Within r2SCAN+rVV10, the reaction O-H* + WCl6 → O-WCl5* + HCl (first ligand exchange) on hydroxylated α-Al₂O₃(0001) (15.3 bridging OH nm⁻²) (1.37 nm² supercell) (remark: this method missed its lab check on barriers; a higher saddle may lie on the way; other bonds change too; the saddle covers only a later part of the step; the saddle covers only part of the step) is found to have a back-reaction barrier from the surface-bound products of 0.65 eV.
a regular Si-Si bond near the SiO₂/Si(001) interface (model 2) (1.9 Å into the Si from interface 1, total charge 0, reaction: Si-Si + HF → Si-F + H-Si) was studied in r2SCAN+rVV10 (remark: one path at one site in one model; an end point may not be fully relaxed; not checked against measurements), where its E_a,rev equals 2.35 eV.
Within r2SCAN+rVV10, a Ga dangling bond (backed by two As and one O) near the interface of Al2O3 on Ga-terminated GaAs(001) (0.8 Å into the GaAs from interface 1, the upper cation-terminated (001) face of GaAs against Al2O3, total charge 0, reaction: among the atoms of Ga-H + H′2, a step that breaks Al-H and H-H and forms Ga-H and H-H) (remark: one path at one site in one model; a more direct path may be much lower; a doubtful saddle; no saddle lies above both ends; not checked against measurements) is found to have an E_a,rev of 1.02 eV.
Within HSE06, an O vacancy near the interface of SiO₂ on the (0001) and (000-1) faces of 4H-SiC (3.5 Å into the amorphous SiO2 from interface 1, the Si face, (0001), of 4H-SiC against SiO2, total charge +1, reaction: Si-H-Si → Si-Si + H on a nearby anion) (remark: one path at one site in one model; the products have a lower arrangement; not checked against measurements) is found to have an E_a,rev of 1.62 eV and a reaction energy ΔE_r (E_FS − E_IS) of 0.93 eV.
Within HSE06-D3(BJ)//r2SCAN+rVV10, the etch step (*Si)2(*SiBr)SiBr + H2O(g) → (*Si)2(*SiBr)Si(OH) + HBr(g) (H2O replacing Br) on Si(100)-(2×1):Br with one Br per dimer atom (1.18 nm² surface cell) (remark: r2SCAN+rVV10 missed its lab check on barriers; a higher saddle may lie on the way; the saddle covers only a later part of the step; the saddle covers only part of the step; the saddle may be that of another motion) is found to have an energy barrier for the back reaction from the adsorbed product complex of 0.64 eV.
Within RPBE, an O vacancy near the interface of orthorhombic Hf0.5Zr0.5O2(100) on amorphous Al2O3 (5.9 Å into the orthorhombic Hf0.5Zr0.5O2 from interface 1, total charge 0, reaction: among the atoms of the O vacancy + H2, a step that breaks Zr-H and Hf-H and forms Hf-H) (remark: one path at one site in one model; a more direct path may be much lower; a doubtful saddle; no saddle lies above both ends; not checked against measurements) is found to have an E_a,rev of 0.81 eV.
the •Ga≡N3 defect near the interface of SiO₂ on polar-face GaN (0.7 Å into the GaN from interface 1, the Ga face, (0001), of GaN against SiO2, total charge 0, reaction: Ga• + HCl → Ga-Cl + H) was studied in LC-ωPBE (remark: one path at one site in one model; the released atom ends up bonded, not free; an end point may not be fully relaxed; the climb out of an intermediate well exceeds this barrier; more than one step, with one saddle converged; not checked against measurements), where its E_a,rev equals 0.53 eV.
The etch step (*N)3Si(NH2) + HF(g) + H2O(g) → (*N)2SiF(NH2) + *NH + H2O(g) (HF breaking the Si-N back bond, with H2O as the proton's relay) on a-Si₃N₄ surface at coverages of 4.3 nm⁻² for NH₂ and 4.3 nm⁻² for NH (Si site, reactant r(Si-N) = 1.72, 1.75, 1.77, 1.77 Å, rupture of the 1.77 Å bond, A_cell = 1.16 nm²) was studied in RPBE//r2SCAN+rVV10 (remark: r2SCAN+rVV10 missed its lab check on barriers; a higher saddle may lie on the way; a lower path may exist; its edge-sharing tetrahedra may be unusually reactive; one patch of a glass that a learned potential made; one site of one small amorphous model; the product has a lower form; the surface is metastable, as it has a lower form), where its energy barrier for the back reaction from the adsorbed product complex equals 1.77 eV.
Within r2SCAN+rVV10, the etch step (*C)2(*CH)CH + NF2(g) → (*C)2(*CH)C• + NHF2(g) (NF2• taking H) on diamond(100)-(2×1), with one H on each dimer atom (1.01 nm² surface cell) (remark: this method missed its lab check on barriers; semilocal DFT tends to lower or remove radicals' barriers; the product is barely a minimum) is found to have an energy barrier for the back reaction from the adsorbed product complex of 0.00 eV.
a near-interface Ge dangling bond with three Ge back-bonds at GeO₂/Ge(001) (1.5 Å into the Ge from interface 2, total charge 0, reaction: Ge-H + HF → Ge-F + H2) was studied in HSE06 (remark: one path at one site in one model; not checked against measurements), where its E_a,rev equals 1.65 eV.
The ligand transfer Cl* + Hhfac → hfac* + HCl, which hands hfac to a top Ga atom (originally bonded to 3 N and 2 Cl) on GaN(0001) with three Cl for every four top Ga atoms (1.05 nm² surface cell) was studied in ωB97M-V//r2SCAN+rVV10 (remark: r2SCAN+rVV10 missed its lab check on barriers; a higher saddle may lie on the way; a lower path may exist; other bonds change too; the polar slab has an unscreened field), where its energy barrier of the back reaction from the adsorbed products equals 0.22 eV.
The etch step *HfF4 + HF(g) → *HfF4-F + H (on 1 O), where F is shared with Hf (HF splitting its H-F bond) on am-HfO₂ with 6.7 F per nm² of surface (seven-coordinate hafnium site, initial bond distances 1.96, 2.03, 2.03 Å to oxygen and 2.16, 2.18, 2.25, 2.43 Å to fluorine, 1.19 nm² cell) was studied in RPBE//r2SCAN+rVV10 (remark: not checked against measurements; a barrierless path may exist; a higher saddle may lie on the way; one patch of a glass that a learned potential made; one site of one small amorphous model; other bonds change too; the product isn't quite the equation's; the saddle covers only a later part of the step; the saddle covers only part of the step; the surface is metastable, as it has a lower form), where its reverse reaction barrier equals 0.00 eV.